With PBEsol, we obtain for Zr$_{6}$CN$_{5}$ (space group P-31m, #162) (keeping the Nb$_{6}$CN$_{5}$ lattice) an electronic density of states near the Fermi level (within about 0.4 eV) of 0.280 states/eV per atom.
With mBEEF, we obtain for TiRh$_{2}$Al$_{3}$ (space group P4/mmm, #123) an electronic density of states near the Fermi level (within about 0.4 eV) of 0.432 states/eV per atom.
Calculations on TaB2F8 (space group C2/m) with rev-vdW-DF2 (remark: doubtful: a missing or small moment may come from starting with too little spin, or none) yield an electronic density of states near the Fermi level (within about 0.4 eV) of 0.584 states/eV per atom.
Calculations on LiInMn2Sn2 (space group Imma) with PBEsol (remark: doubtful: two programs disagree under PBEsol) yield an electronic density of states near the Fermi level (within about 0.4 eV) of 0.606 states/eV per atom.
Calculations on La$_{6}$InAgZn$_{4}$ (space group I4/mmm, #139) with HSE06 yield an electronic density of states near the Fermi level (within about 0.4 eV) of 0.809 states/eV per atom.
With r2SCAN, we obtain for CuGe2P3 (space group Cm) an electronic density of states near the Fermi level (within about 0.4 eV) of 0.075 states/eV per atom.
Calculations on BaMgPt$_{2}$In (space group F222, #22) with LDA yield an electronic density of states near the Fermi level (within about 0.4 eV) of 0.468 states/eV per atom.
With r2SCAN+rVV10, we obtain for Hf$_{3}$NiIr$_{2}$Cu$_{3}$Al$_{3}$ (space group Imm2, #44) an electronic density of states near the Fermi level (within about 0.4 eV) of 0.472 states/eV per atom and an enthalpy of mixing ΔH$_{mix}$ from the F-43m end members HfIrCuAl and HfNiCuAl of 2.611 meV/atom.
With r2SCAN, we obtain for Hg3Ga3Sb2AsTe3 (space group Cm) an electronic density of states near the Fermi level (within about 0.4 eV) of 0.055 states/eV per atom and an enthalpy of mixing ΔH$_{mix}$ from the R3m end members HgGaSbTe and HgGaAsTe of -1.343 meV/atom.
With optPBE-vdW, we obtain for NbWRu6Si4 (space group I4/mmm) (at 6 GPa) an electronic density of states near the Fermi level (within about 0.4 eV) of 0.512 states/eV per atom.
With optB88-vdW, we obtain for TiTa2C3 (space group C2/m) an electronic density of states near the Fermi level (within about 0.4 eV) of 0.310 states/eV per atom.
With r2SCAN+rVV10, we obtain for NbV$_{2}$In (space group P4/mmm, #123) an electronic density of states near the Fermi level (within about 0.4 eV) of 0.785 states/eV per atom and an enthalpy of mixing ΔH$_{mix}$ from the P4/mmm end members Nb$_{3}$In and V$_{3}$In of 42.72 meV/atom.
With r2SCAN, we obtain for Pd$_{3}$Pt$_{3}$Cu$_{2}$ (space group Immm, #71) an electronic density of states near the Fermi level (within about 0.4 eV) of 1.163 states/eV per atom, an ω$_{max}$(Γ) of the simulation cell of 231.2 1/cm and an enthalpy of mixing ΔH$_{mix}$ from the P4/mmm end members Pt$_{3}$Cu and Pd$_{3}$Cu of -19.84 meV/atom.
Calculations on Ca8Zn3Ag (space group P422) with PBEsol yield an electronic density of states near the Fermi level (within about 0.4 eV) of 0.869 states/eV per atom.
Calculations on Pt$_{3}$Si (space group I4/mcm, #140) with r2SCAN+SOC yield an electronic density of states near the Fermi level (within about 0.4 eV) of 0.329 states/eV per atom.
With PBEsol, we obtain for CdMnTe$_{2}$ (space group Pmm2, #25) (keeping the CdZnTe$_{2}$ lattice) an electronic density of states near the Fermi level (within about 0.4 eV) of 0.273 states/eV per atom, a spin polarisation near the Fermi level of -54.87 % and a highest spin moment of any atom of 4.340 μ_B.
With HSE06, we obtain for Ga$_{2}$AlN$_{2}$As (space group P3m1, #156) an electronic density of states near the Fermi level (within about 0.4 eV) of 0.077 states/eV per atom.
Calculations on Mo$_{6}$B$_{2}$Ge (space group P312, #149) with HSE06 yield an electronic density of states near the Fermi level (within about 0.4 eV) of 0.366 states/eV per atom, a modulus of rigidity (Hill average) of 78.62 GPa, a Hill-averaged Young's modulus of 208.3 GPa, an ω$_{max}$(Γ) of the simulation cell of 649.4 1/cm, an enthalpy of mixing ΔH$_{mix}$ from the P-31m end members Mo$_{2}$Ge and Mo$_{2}$B of 174.9 meV/atom and a Poisson's ratio (Voigt–Reuss–Hill average) of 0.325.
Calculations on Cu$_{5}$NiSn$_{2}$ (space group I4/mmm, #139) with HSE06 yield an electronic density of states near the Fermi level (within about 0.4 eV) of 0.265 states/eV per atom and an ω$_{max}$(Γ) of the simulation cell of 221.6 1/cm.
Calculations on Ta$_{10}$NiPt (space group C2/m, #12) with LDA yield an electronic density of states near the Fermi level (within about 0.4 eV) of 0.925 states/eV per atom.
With r2SCAN, we obtain for Ca$_{2}$NiPtGa (space group Cm, #8) an electronic density of states near the Fermi level (within about 0.4 eV) of 0.480 states/eV per atom, an ω$_{max}$(Γ) of the simulation cell of 234.9 1/cm and an enthalpy of mixing ΔH$_{mix}$ from the Immm end members Ca$_{2}$Ni$_{2}$Ga and Ca$_{2}$Pt$_{2}$Ga of -17.70 meV/atom.
With r2SCAN-L, we obtain for ZrTiTa$_{2}$Si$_{2}$ (space group P4mm, #99) an electronic density of states near the Fermi level (within about 0.4 eV) of 0.506 states/eV per atom and an enthalpy of mixing ΔH$_{mix}$ from the P4/nmm end members ZrTaSi and TiTaSi of 14.13 meV/atom.
With TM, we obtain for Ti$_{8}$PbGe$_{3}$ (space group Imm2, #44) (2.5 GPa) an electronic density of states near the Fermi level (within about 0.4 eV) of 0.798 states/eV per atom.
Calculations on IrCrO4 (space group Cmmm) with r2SCAN+rVV10 (remark: doubtful) yield an electronic density of states near the Fermi level (within about 0.4 eV) of 0.322 states/eV per atom, a spin polarisation near the Fermi level of 19.78 % and a highest spin moment of any atom of 2.449 μ_B.
With r2SCAN+D3(BJ)+SOC, we obtain for Cd$_{3}$HgSb$_{4}$As$_{4}$ (space group R3m, #160) (+3% equibiaxial strain in (0001)) an electronic density of states near the Fermi level (within about 0.4 eV) of 0.382 states/eV per atom and a direction-averaged in-plane stress σ$_{ip}$ (positive for tension) of 2.261 GPa.
With PBEsol, we obtain for Ti$_{3}$VW$_{2}$Rh$_{3}$Ga$_{3}$ (space group Imm2, #44) (remark: not the ground state) an electronic density of states near the Fermi level (within about 0.4 eV) of 0.979 states/eV per atom, a spin polarisation near the Fermi level of -6.54 %, a modulus of rigidity (Hill average) of 68.99 GPa, a Hill-averaged Young's modulus of 185.0 GPa, an ω$_{max}$(Γ) of the simulation cell of 270.7 1/cm and a highest spin moment of any atom of 2.238 μ_B.
With r2SCAN, we obtain for Cr6PdPtN2 (space group Fm-3m) an electronic density of states near the Fermi level (within about 0.4 eV) of 1.223 states/eV per atom and an ω$_{max}$(Γ) of the simulation cell of 672.1 1/cm.
With HSE06, we obtain for ZrTiPbO2 (space group Cmcm) an electronic density of states near the Fermi level (within about 0.4 eV) of 0.216 states/eV per atom, a spin polarisation near the Fermi level of 37.62 %, a highest spin moment of any atom of 0.916 μ_B and an enthalpy of mixing ΔH$_{mix}$ from the I4/mmm end members Zr$_{2}$PbO$_{2}$ and Ti$_{2}$PbO$_{2}$ of -10.29 meV/atom.
With r2SCAN, we obtain for Zr$_{2}$Fe$_{2}$Ga (space group C2/m, #12) an electronic density of states near the Fermi level (within about 0.4 eV) of 0.737 states/eV per atom and an ω$_{max}$(Γ) of the simulation cell of 325.9 1/cm.
Calculations on TiMo3S2Se6 (space group P3m1) with LDA yield an electronic density of states near the Fermi level (within about 0.4 eV) of 0.158 states/eV per atom.
With PBEsol, we obtain for Sr$_{8}$RuIr$_{3}$ (space group Pm-3m, #221) (+1% uniaxial strain parallel to [111]) an electronic density of states near the Fermi level (within about 0.4 eV) of 0.725 states/eV per atom, a strain energy per atom of 0.181 meV/atom and an applied uniaxial stress (σ > 0 for tension) of 0.207 GPa.
With PBEsol, we obtain for Pd$_{4}$Au (space group Fmmm, #69) an electronic density of states near the Fermi level (within about 0.4 eV) of 1.438 states/eV per atom and an ω$_{max}$(Γ) of the simulation cell of 215.3 1/cm.